Simulation summary

Formula & Space group & Case & Method & Remark & Result \\
\hline
beta-Si3N4 & P63/m & Cr on Si's site, net spin 1 μB at charge +1 and 2 μB at charge 0 & DFT-HSE06 & - & charge-state transition level (1+/0) referenced to the VBM 0.51 eV; charge-state transition level (1+/0) under the CBM 5.26 eV \\
clean Ir(111) surface & - & Ge atom (in GeH3; bonded to 3 H, and to Ir of the surface) of the adsorbed product of the step GeH4 → GeH3* + H*, coverage 0.98 per nm² & r2SCAN+rVV10 & the product may have lower forms & distance from Ge to its nearest bonded H neighbour 1.53 Å; Ge-H bond length (max) 1.54 Å; distance from adsorbate Ge to the bonded surface Ir atom 2.47 Å; vertical position with respect to the top non-H surface atom prior to adsorption 2.5 Å \\
non-crystalline In–Ga–Zn oxide with [In]:[Ga]:[Zn] = 2:1:2 & - & O atom (bonded to 1 In, 1 Ga and 1 Zn; 3.72 Å from the defect) at interstitial H (charge +1; as a hydroxyl; nearest metals In at 2.5 Å, Zn at 2.7 Å, In at 2.8 Å, Ga at 2.9 Å and In at 3.1 Å) & HSE06 on r2SCAN geometries & such values missed their lab check; a learned potential made the glass & nuclear quadrupole coupling constant C_Q of ¹⁷O 4.40 MHz \\
monoclinic (P21/c) ZrO2 with Cr on 12.5% of the cation sites and compensating vacancies on 3.12% of the O sites & - & stress-free, one quasi-random Zr28Cr4O62 cell & r2SCAN+rVV10 & not checked against measurements & calculated energy gap (counting any defect levels) 2.0 eV \\
amorphous In-Ga-Zn oxide (In:Ga:Zn = 3:2:1) & - & O atom (bonded to 4 In; 3.81 Å from the defect) at an O vacancy holding one H (charge +1; as H on metal; the missing O was bonded to 2 In and 2 Ga; nearest metals Ga at 2.1 Å, In at 2.2 Å, In at 2.2 Å, Ga at 2.4 Å and In at 3.5 Å) & HSE06 on r2SCAN geometries & such values missed their lab check; a learned potential made the glass; the sign means little, as η is near 1 & nuclear quadrupole coupling constant C_Q of ¹⁷O -2.03 MHz \\
tetragonal ZrO₂ (P42/nmc) whose cation sites are 12.5% La and 6.25% Ti and whose O sites are 3.12% vacant for charge compensation & - & stress-free, one quasi-random Zr26La4Ti2O62 cell & DFT-r2SCAN & not checked against measurements; the tetragonal cell is distorted, and is tetragonal only on average & calculated energy gap (counting any defect levels) 3.7 eV \\
gas-phase dissociative ionization e⁻ + C3H6 → allyl + H⁺ + 2 e⁻ & - & parent molecule: propene, allyl: allyl radical & CCSD(T)//ωB97X-D3(BJ) & - & E_th (thermochemical, 0 K) 17.32 eV \\
reaction Al(N(CH3)2)I2* → Al(N(CH3)2)I* + I* on Al-terminated θ-CuAl2(001) & - & - & rev-vdW-DF2 & this method puts whole depositions too far uphill & ΔE of reaction with adsorbates at infinite separation -0.15 eV \\
clean m-ZrO₂(1̄11) & - & C atom (bonded to H, 2 C and Ru, and to Zr of the surface) of intact adsorbed Ru(EtCp)2, coverage 0.75 per nm² & PBEsol ΔSCF on r2SCAN+rVV10 geometries & not checked against measurements & core-level C 1s binding-energy shift (relative to C bonded to H, 2 C and Ru in gaseous Ru(EtCp)2, 1.43, 1.43 and 2.18 Å from its heavy neighbours) -0.10 eV \\
Cl⁻ formation from gaseous TeO₂Cl₂ by electron-induced ion-pair dissociation, leaving a rearranged TeO₂Cl⁺ fragment & - & - & r2SCAN-D4//ωB97X-D3(BJ) & not checked against measurements & E_th (thermochemical, 0 K) 8.24 eV \\
the Σ39 (111) twist grain boundary in fcc Cu & - & - & DFT-r2SCAN & not checked against measurements & work of separation 2.74 J m⁻² \\
unsaturated bond on a Ga atom bonded to three N atoms, close to the interface of Si₃N₄ on the polar faces of GaN & - & 0.6 Å into the GaN from interface 1, the Ga face, (0001), of GaN against Si3N4, total charge 0, reaction: Ga-H + HF → Ga-F + H2 & DFT-r2SCAN & one path at one site in one model; a doubtful saddle; no saddle lies above both ends; not checked against measurements & forward reaction barrier 0.00 eV; backward barrier 0.89 eV \\
bare W(110) & - & reaction toluidine → C7H8N* + H* (by N-H scission; toluidine = p-toluidine), 1.13 nm² cell, gas at 10 Pa & transition-state theory on rev-vdW-DF2//r2SCAN+rVV10 & this method missed its lab check on sticking probabilities; with estimated vibrations & log10 of the forward rate constant from the adsorbed state (s⁻¹) at 250 °C 5.5 \\
reaction 2 Al(CH3)3(g) + 5 MoO2I2(g) → Mo(s) + 4 MoOI2(g) + 2 AlI(g) + 6 CO(g) + 9 H2(g) & - & - & RPBE//rev-vdW-DF2 & this method missed its lab check, putting depositions too far uphill & electronic energy of reaction 18.74 eV; reaction free energy ΔG(T = 200 °C, p_i = 1 bar for each gas) 7.87 eV; reaction free energy ΔG(T = 300 °C, p_i = 1 bar for each gas) 6.00 eV; reaction free energy ΔG(T = 400 °C, p_i = 1 bar for each gas) 4.11 eV \\
monoclinic gallia & - & Te_O, on the O site with 3 Ga neighbours at a mean 1.91 Å, net spin 0 μB at charge +6 and 1 μB at charge +5, in a metastable form at charge +6 & DFT-r2SCAN & it has rearranged away from the named sites; the same atoms are lower as another defect; one charge is never the lowest (negative U); an unsure charge correction; the carrier changes its orbital on the way; the host also self-traps holes; such barriers missed their lab check, and real ones can be far lower & height of the crossing point above the initial-state minimum in the configuration coordinate diagram, hole capture at q = +5 0.23 eV; Marcus-theory energy barrier to hole capture, initial charge +5 0.17 eV \\
Ta(NH)Br₃(ads) → TaBr₃(ads) + NH(ads) on ε-TaN(101̄1) (N termination) & - & - & harmonic transition-state theory on optB88-vdW//rev-vdW-DF2 & the same calculation in rev-vdW-DF2 missed its lab check on barriers; the saddle has no imaginary mode on a rigid slab; the barrier may be too low, as DFT didn't follow the whole path & log10 of the forward rate constant in s⁻¹ at 200 °C 7.0; log10 of the forward rate constant in s⁻¹ at 300 °C 8.0; log10 of the forward rate constant in s⁻¹ at 400 °C 8.7; log10 of the reverse reaction rate per site in s⁻¹ at unit coverages and 300 °C 5.8 \\